Calculated properties

Calculations on tetragonal GeS4Sn [P-42c, tetragonal] with MACE-MPA-0 (machine-learned potential) yield a bulk modulus of 23 GPa.

With MACE-MPA-0 (machine-learned potential), we obtain for orthorhombic B4FeNi3 [Pmm2, orthorhombic] (remark: without LO-TO splitting) a highest zone-center phonon of 673 cm-1.

Calculations on orthorhombic Co2GeMoSi2Ti3 [Imm2, orthorhombic] with DFT (PBEsol) yield a volume of 13.5 Å³/atom.

With r2SCAN meta-GGA, we obtain for hexagonal Cu7Rh [P-6m2, hexagonal] a lattice constant a of 4.067 Å, a lattice constant c of 7.285 Å, a density of 8.716 g/cm³, a mean distance to the nearest neighbour of 2.363 Å, a shortest distance from Cu to its first shell of neighbours of 2.348 Å and a longest distance from Cu to its first shell of neighbours of 2.654 Å.

With DFT-LDA, we obtain for tetragonal Ga3Mn2 [P4/m, tetragonal] (treated as non-magnetic) a density of states within about 0.4 eV of the Fermi level of 1.164 states/eV per atom.

Calculations on orthorhombic Al2Cu2IrRu [Fmm2, orthorhombic] with optB88-vdW yield a volume of 14.1 Å³/atom.

With vdW-DF2, we obtain for orthorhombic Cl5La3O4Ti [Pnma, orthorhombic] a theoretical smallest direct gap of 3.505 eV.

Calculations on LiBiO2 [P4/nmm] with DFT-LDA (remark: doubtful: it includes the strain energy of another functional's geometry) yield a formation energy of -1.68 eV/atom.

Calculations on Ni12AlP3 [P4/mmm] with PBEsol+DMFT yield a theoretical band gap of 0.00 eV.

Calculations on triclinic C2Ca [P-1, triclinic] (P-1 (form 2) before relaxation) with DFT (PBEsol) yield a mean electronic relative permittivity of 4.092 and a long-wavelength refractive index (mean over directions) of 2.023. Experiment gives C2Ca (tetragonal, I4/mmm) a refractive index of 1.75 (at 589 nm, single value).

With DFT (PBEsol), we obtain for rhombohedral CdPb3Se2Te2 [R-3m, rhombohedral] (under biaxial strain of +1.5% in the (11-20) plane) a volume of 29.5 Å³/atom.

With DFT (PBEsol), we obtain for tetragonal AsCoRh2 [I4/mmm, tetragonal] a lowest optical phonon at the zone centre (negative if imaginary) of 87.74 cm⁻¹.

With PET-OMat-S (machine-learned potential), we obtain for Magnéli phase O17Ti9 (+2% biaxial strain in (010), no Poisson relaxation) an energy relative to the unstrained cell of 10.71 meV/atom and a mean in-plane stress, positive in tension of 7.432 GPa.

Calculations on Sr2Pt4Ga3Al [P-4m2] (+2% uniaxial strain along [001]) with DFT (PBEsol) yield a density of states within about 0.2 eV of the Fermi level of 0.452 states/eV per atom, an energy relative to the unstrained cell of 1.924 meV/atom and a uniaxial stress, positive in tension of 1.650 GPa.

With r2SCAN meta-GGA, we obtain for Ni2Zn [Immm] a density of 9.062 g/cm³, a mean distance to the nearest neighbour of 2.494 Å, a lattice constant a of 2.536 Å, a lattice constant b of 3.495 Å, a lattice constant c of 7.557 Å and a mean distance from the Zn site to its 12 nearest neighbours of 2.511 Å.

Calculations on tetragonal CrNb3 [P4/mmm, tetragonal] with SevenNet-l3i5 (machine-learned potential) (remark: without LO-TO splitting) yield a highest zone-center phonon of 247 cm-1.

Calculations on tetragonal GeNi5Pb [P4/mmm, tetragonal] with DFT-LDA yield a density of states within about 0.2 eV of the Fermi level of 0.231 states/eV per atom.

With DFT (PBEsol), we obtain for tetragonal Br5Cs2HfI [I4mm, tetragonal] (under biaxial strain of -1% in the (110) plane) a hole mass (harmonic mean over directions) of 0.797 m_e, an energy relative to the unstrained cell of 0.484 meV/atom and a mean in-plane stress, positive in tension of -0.191 GPa.

Calculations on D023 MnPd3 [I4/mmm, tetragonal] (under biaxial strain of -1.5% in the (001) plane) with DFT (PBEsol) yield a magnetic moment of 1.15 μB/atom.

Calculations on monoclinic HfO8Ti2Zr [Pm, monoclinic] with DFT (PBEsol) yield a theoretical smallest direct gap of 3.345 eV.

With r2SCAN+rVV10, we obtain for monoclinic C2H9N11O8 [C2/c, monoclinic] (under 1 GPa pressure) a hole mass (harmonic mean over directions) of 4.573 m_e.

With BLYP+D3, we obtain for orthorhombic C12H8O4S4 [C2221, orthorhombic] (under biaxial strain of +1.2% in the (001) plane) (remark: doubtful) a hole mass (harmonic mean over directions) of 9.107 m_e.

With HSE06 hybrid DFT, we obtain for monoclinic Cu2Si2Zn [C2/m, monoclinic] (under biaxial strain of -1% in the (001) plane) a density of states within about 0.2 eV of the Fermi level of 0.225 states/eV per atom and a mean in-plane stress, positive in tension of -1.729 GPa.

With r2SCAN meta-GGA, we obtain for a freestanding sheet of HfSe6Sn2 an electron affinity of 5.56 eV.

With optB88-vdW, we obtain for ScTa5 [Cm] (at 1 GPa) a volume of 18.8 Å³/atom.

Calculations on rhombohedral GaIn3Se3Te [R3m, rhombohedral] (uniaxial strain ε = -1.6% along [11-20]) with PBEsol+D3(BJ) (remark: doubtful: the gap is so narrow that the bands may be crossed or inverted) yield a theoretical smallest direct gap of 0.118 eV.

Calculations on monoclinic S2SbSnY4 [P2/m, monoclinic] (-2.4% biaxial strain in (010), no Poisson relaxation) with MACE-MPA-0 (machine-learned potential) yield an energy relative to the unstrained cell of 14.43 meV/atom and a mean in-plane stress, positive in tension of -3.981 GPa.

Calculations on hexagonal GeHfO6Sc2 [P-6m2, hexagonal] with SevenNet-l3i5 (machine-learned potential) yield a shear modulus (Hill average) of 30.20 GPa, a Young's modulus (Hill average) of 84.44 GPa, an elastic constant C11 of 206.6 GPa, an elastic constant C12 of 181.6 GPa, an elastic constant C13 of 85.78 GPa and an elastic constant C33 of 170.3 GPa.

With r2SCAN meta-GGA, we obtain for rhombohedral CuI5Na4 [R-3m, rhombohedral] a formation energy of -1.28 eV/atom.

With r2SCAN meta-GGA, we obtain for WN [Pnma] a density of 16.06 g/cm³, a mean distance to the nearest neighbour of 2.176 Å, a lattice constant a of 5.732 Å, a lattice constant b of 2.853 Å, a lattice constant c of 5.003 Å and a mean distance from the W site to its 6 nearest neighbours of 2.197 Å. When WN (phase not stated) is measured, the density is 15940 kg/m³.

Calculations on monoclinic CdCl2O2Sn2 [C2/m, monoclinic] with r2SCAN+rVV10 yield a formation energy of -1.39 eV/atom.

Calculations on monoclinic Cl6InTl [C2, monoclinic] (under biaxial strain of -3.6% in the (001) plane) with r2SCAN+D3(BJ) yield an electron effective mass of 0.82 m_e.